First-principles data

Q: What does HSE give for CaSi₄O₉ [C2/m]?
A: The calculated minimum direct energy gap is 6.67 eV.

Q: What does HSE give for LiAlSi2C3 [Cmc21]?
A: The calculated minimum direct energy gap is 3.19 eV.

Task: estimate the PBE0 result for CaLaLuO₄ [Pnma].
Answer: calculated minimum direct energy gap 5.33 eV, bandgap calculated with spin–orbit coupling (SOC) 5.31 eV, crystallographic density D_x 6.91 g cm⁻³ and E_hull (compound itself excluded from the hull) 83 meV atom⁻¹

Q: What does HSEsol give for SrSiP₂ [I4̄2d]?
A: The calculated minimum direct energy gap is 1.75 eV, the bandgap calculated with spin–orbit coupling (SOC) is 1.75 eV, the crystallographic density D_x is 3.31 g cm⁻³ and the E_hull (compound itself excluded from the hull) is 16 meV atom⁻¹.

Task: estimate the HSE result for CdZn₂Sn₃N₆ [Pna2₁].
Answer: calculated minimum direct energy gap 1.15 eV and bandgap calculated with spin–orbit coupling (SOC) 1.15 eV

Task: estimate the r2SCANh result for IrSiS [P2₁/c].
Answer: calculated minimum direct energy gap 1.98 eV, crystallographic density D_x 8.84 g cm⁻³ and E_hull (compound itself excluded from the hull) -34 meV atom⁻¹

Task: estimate the HSE result for LiLu2AgO4 [P-3m1].
Answer: calculated minimum direct energy gap 4.65 eV

Q: What does HSE give for BaAg2SiSe4 [Ama2]?
A: The calculated minimum direct energy gap is 2.59 eV.